{"compound": "ordered HgS0.5Se0.5", "space_group": "P3m1, no. 156", "method": "r2SCAN meta-GGA", "E_f [eV/atom]": -0.26}
{"compound": "N2 V1 Zr1", "space_group": "R-3m, no. 166", "system": "external pressure of 8 GPa", "method": "vdW-DF-cx", "density of electronic states g(E) within roughly 0.2 eV on either side of the Fermi level [states/eV per atom]": 0.480, "average band velocity magnitude at E_F [10⁵ m/s]": 4.467}